According to LAK on r2SCAN geometries, a Ga atom (bonded to 4 O; to 5 O without the defect; 3.65 Å from the defect) at interstitial H (charge -1; as a hydroxyl; nearest metals Ga at 2.4 Å, Ga at 2.6 Å, Ga at 2.7 Å, Ga at 2.7 Å and Ga at 2.8 Å) in amorphous In-Ga oxide (In:Ga = 1:5) (remark: such values missed their lab check; a learned potential made the glass; metals trap two of the electrons, and in HSE06 such forms are almost never as stable as charge +1) has a ⁷¹Ga NMR quadrupolar coupling parameter C_Q of -18.7 MHz.

According to DD-r2SCAN, a F interstitial (F(i)) in cubic calcium difluoride (net spin 1 μB at charge 0 and 0 μB at charge -1) (remark: from an extrapolated curve; such barriers missed their lab check, and real ones can be far lower) has a classical hole trapping barrier from configuration-coordinate potential energy curves, defect charge -1 before capture of 0.43 eV.

At the r2SCAN+rVV10//rev-vdW-DF2 level, the reaction 1/3 [CuI]3(g) + SiH(CH3)3(g) → Cu(s) + SiI(CH3)3(g) + 1/2 H2(g) (remark: this method missed its lab check, putting depositions too far uphill) shows an electronic energy change of the reaction, ΔE of -0.93 eV, a reaction free energy ΔG(T = 200 °C, pi = 1 bar for each gas) of -0.91 eV, a reaction free energy ΔG(T = 300 °C, pi = 1 bar for each gas) of -0.90 eV and a reaction free energy ΔG(T = 400 °C, pi = 1 bar for each gas) of -0.90 eV.

According to r2SCAN-D4/SMD//B3LYP-D4, the aqueous oxidation of the Ge-Si bond of Ge(OH)-Si at a corner of a ten-atom cage cut from silicon and capped with H, as on a (111) face, with Si elsewhere (a cluster model of SiGe) by H2O2 (3 further explicit waters, etchant at 1 mol/L, multistep oxidation) (remark: this method missed its lab check; the change with temperature is unreliable; ωB97M-V's barriers for Ge and SiGe are far above those from measured etch rates) has a log10 of the per-bond transition state theory rate in s⁻¹ at 80 °C in 1 M etchant of 0.2.

According to rev-vdW-DF2, the band of the antisymmetric Ga-O stretch of O bonded to three Ga and Zn (mixed with the Zn-O stretch of O bonded to three Ga and Zn; one mode per cell) at the reacting site before the step O-GaMe2* + H2O → O-GaMe(OH)* + CH4 (earlier: GaMe3 binds at O-H and loses Me as CH4) on amorphous InGaZnO4 with 6.9 OH/nm² (1.2 nm² cell) (remark: one small patch, and a learned potential made the glass) has an average length of the bonds undergoing the stretching vibration of 2.026 angstrom.

At the r2SCAN+rVV10 level, the reaction O-AlMe2* + MeNH2 → O-AlMe(NHMe)* + CH4 (co-reactant's ligand exchange; following O-H* + AlMe3 → O-AlMe2* + CH4; the grafted Al is bonded to one O and one OH of the surface) on α-cristobalite SiO2(101) with 4.9 single silanols per nm² (1.63 nm² cell) (remark: this method missed its lab check on barriers) shows a transition-state energy above the adsorbed reactants of 0.85 eV, a transition state energy ETS referenced to the non-interacting reactants of -0.30 eV and a reverse barrier height measured from the adsorbed product state of 0.28 eV.

According to PBEsol on r2SCAN geometries, the recoil ejection of Hf from the surface of a-HfO2 with OH at 6.7 per nm², then chlorine-substituted (Cl for OH, 3.3 per nm²) (kick along the outward normal to the Hf atom, which has 5 Hf-O and 2 Hf-Cl bonds to the surface and lies 3.39 Å below the highest atom, 1.19 nm² cell at 0 K) (remark: not checked against measurements; a learned potential made the glass) has a ΔE for removal of neutral Hf to infinity (all atoms frozen) of 23.99 eV.

At the transition-state theory on r2SCAN+rVV10 level, the reaction GeCl2(g) + Cl* → GeCl3* (insertion in a surface bond) at a surface Ge atom on Cl-passivated Ge(111) (1.25 nm² cell) (remark: not checked against measurements) shows a log rate (base 10, s⁻¹ per free site) with the gas at 1 Torr as the initial state, at 300 °C of -5.1, a log rate (base 10, s⁻¹ per free site) with the gas at 1 Torr as the initial state, at 400 °C of -4.3, a log rate (base 10, s⁻¹ per free site) with the gas at 1 Torr as the initial state, at 500 °C of -3.6, a log₁₀ of the first-order rate constant for reaction from the adsorbed state, in s⁻¹, at 300 °C of 3.5, a log₁₀ of the first-order rate constant for reaction from the adsorbed state, in s⁻¹, at 400 °C of 4.6 and a log₁₀ of the first-order rate constant for reaction from the adsorbed state, in s⁻¹, at 500 °C of 5.5.

According to ωB97X-D3(BJ), the activated complex in the gas-phase addition reaction between MoOCl3 and SiH2Cl2 that gives Mo(SiH2ClO)Cl4 (doublet path) has a magnitude of ν_imag of 167 cm^-1, a total Hirshfeld charge of the reactant 1 fragment of 0.03 e and a net unpaired spin population on the atoms from the first reactant of 0.98.

According to GGA-PBEsol, tetragonal P42/nmc Hf0.5Zr0.5O2 with Zn and W substituting 6.25% and 6.25% of the cations, respectively (stress-free, one quasi-random Hf14Zr14Zn2W2O64 cell) (remark: the same calculation in r2SCAN+rVV10 missed its lab check; the tetragonal cell is distorted, and is tetragonal only on average; the cell is held, and may deform if free; linear only in small fields; functionals disagree widely) has an εr^S (static, mean) of 33.6, a smallest principal value of εr^S (static) of 20.2, an intermediate principal low-frequency dielectric constant at constant strain, ionic plus electronic of 35.2 and a largest eigenvalue of the static dielectric tensor at fixed strain of 45.3.

At the DD-PBE0 on HSE06 geometries level, Co in an interstitial position (Co(i)) in Si (elemental silicon) (charge 0, spin 1/2, about D3d symmetry, nucleus: Si with 4 Si at 2.35 to 2.36 Å, 3.55 Å from the atom with the most spin, mean of 6 alike) (remark: not HSE06's ground state) shows a local spin population from Voronoi analysis of 0.002 electrons.

At the HSE level, the complex of a regular Si–Si bond and added N close to the Si(001)–SiO2 interface (structural model 2) (1.9 Å into the Si from interface 1) (remark: one site in one model; this method missed its lab check) shows an isotropic Si-29 hyperfine coupling constant of the atom with the largest spin density, charge state 0 of -354.6 MHz.

At the DD-r2SCAN level, Ni on the Zr site (Ni(Zr)) in m-zirconium(IV) oxide (net spin 1 μB at charge +1 and 2 μB at charge 0) (remark: the same atoms are lower as another defect; the carrier changes its orbital on the way; the host also self-traps holes; such barriers missed their lab check, and real ones can be far lower) shows a Marcus barrier for hole capture in charge state 0 of 0.01 eV.

At the GGA-PBEsol level, substitutional Co on the Au site at the 1/2⟨110⟩ 60° dislocation in Au (gold) (Fm-3m) (Burgers vector 1/2⟨110⟩, line along ⟨110⟩, glide plane (111), one defect per 8.7 Å of line) (remark: the same calculation in r2SCAN missed its lab check in other metals) shows a dislocation binding energy Eb (Eb > 0 means attraction) of 0.10 eV.

At the optB88-vdW//rev-vdW-DF2 level, atomic H adsorbed on Al-terminated RuAl(100) precovered with 1.9 dmbd per nm² (1.61 nm² cell, dmbd: 2,3-dimethylbutadiene) (remark: the same calculation in rev-vdW-DF2 missed its lab check on clean surfaces; the clean surface's cell may differ in width) shows a ΔE_ads relative to the clean surface (positive = weaker adsorption) of 0.01 eV.

At the r²SCAN level, an O atom (bonded to 4 In; 3.60 Å from the defect) at an O vacancy (charge 0; the missing O was bonded to 2 In and 1 Ga; nearest metals Ga at 1.5 Å, In at 1.9 Å, In at 2.4 Å, In at 3.2 Å and Ga at 3.3 Å) in indium gallium oxide (amorphous, 2 In per 1 Ga) (remark: not checked against measurements; a learned potential made the glass; with the core hole its sign may differ) shows an O 1s binding energy shift in the initial-state approximation, relative to the O mean in the pristine film of -0.58 eV and an O 1s BE shift (initial state only, same atom, defective minus pristine) of 0.00 eV.

According to ωB97M-V/C-PCM//B3LYP-D4, Si–O bond cleavage in SiF3-OSi(OH)3 (SiO2 cluster model) by acetic acid in aqueous solution (3 further explicit waters, etchant at 1 mol/L, associative path) (remark: this method missed its lab check; the change with temperature is unreliable) has a log10 of the per-bond transition state theory rate in s⁻¹ at 80 °C in 1 M etchant of 1.9.

According to BEEF-vdW on rescaled rev-vdW-DF2 geometries, atomic chlorine on Ta(110) (1.6 Cl atoms/nm², most stable site) (remark: the same calculation in rev-vdW-DF2 missed its lab check on pure metals) has a Cl adsorption energy, reference gaseous HCl minus one-half H2, negative = exothermic of -2.34 eV.

At the r²SCAN level, a Zn atom (bonded to 4 O; 3.49 Å from the defect) at an O vacancy (charge +2; the missing O was bonded to 1 Ga and 2 Zn; nearest metals Zn at 1.8 Å, Zn at 1.8 Å, Ga at 2.9 Å, Zn at 3.1 Å and Zn at 3.5 Å) in gallium zinc oxide (amorphous, 1 Ga per 5 Zn) (remark: such values missed their lab check; a learned potential made the glass) shows a ⁶⁷Zn quadrupole coupling constant (C_Q) of 21.8 MHz and an asymmetry parameter of the nuclear quadrupole interaction of 0.74.

According to HSE, the Y–Hf complex (Y(Al)–Hf(Al)) in AlN (aluminium nitride) (charge 0, spin 1/2, about C1 symmetry, nucleus: N with 3 Al at 1.87 to 1.89 Å and 1 Hf at 2.10 Å, 2.1 Å from the atom with the most spin) has a p-projected spin magnetization within the atom's PAW sphere of 0.017 electrons.

At the optB88-vdW on rev-vdW-DF2 geometries level, an ordered monolayer of the phosphonic acid C8H19O3P (R-PO(OH)2 → RPO3H* + H*, R = octyl, H* on a surface anion) on bare hexagonal La2O3(0001) (remark: this kind of calculation missed its lab check; at one density or more, protons moved, so the layer isn't quite the equation's product; at one density or more, includes a rearrangement of the surface) shows a surface coverage that minimizes the energy per molecule (out of 2.99, 3.74 and 4.99) of 2.99 molecules/nm².

At the RPBE-D3(0) on r2SCAN+rVV10 geometries level, one Se atom on suspended graphene with a hexavacancy whose 6 rim carbons are each passivated by one H (remark: r2SCAN+rVV10 missed the one such barrier measured; partly strain, at r2SCAN+rVV10's lattice constant) shows a transition-state energy for permeation relative to the free atom of 0.07 eV.

According to HSE, interstitial O near the interface of amorphous HfO2 on amorphous In3GaZn2O8 (1.4 Å into the amorphous HfO2 from interface 2, bonded to 2 Hf + 1 O at charge 0, bonded to 2 Hf + 1 Zn at charge -2) (remark: one site in one model; a metastable level; the defect moves or rebonds away from this site; not converged with the cell's size; this method missed its lab check; includes rebonding) has a vertical defect level above the valence band edge of amorphous In3GaZn2O8, charge state -1 to -2 of 2.57 eV, an E_relax after vertical transition (-1 → -2) of 1.51 eV, a vertical defect level above the valence band edge of amorphous In3GaZn2O8, charge state -2 to -1 of 0.24 eV, an E_relax after vertical transition (-2 → -1) of 0.82 eV and a ΔQ (-1/-2) of 6.7 amu^½ Å.

At the r2SCAN ΔSCF on r2SCAN+rVV10 geometries level, an N atom (in C6H18N3Ti; bonded to 2 C and Ti, and to In of the surface) of the adsorbed product of the step Ti(NMe2)4 → Ti(NMe2)3* + NMe2* on clean InP(110) surface (coverage 0.68 per nm²) (remark: its lab check passed, but had no case like this; the product may have lower forms) shows a N 1s binding energy (referenced to the vacuum level of the adsorbate-free surface, calibrated to one measured line) of 403.46 eV.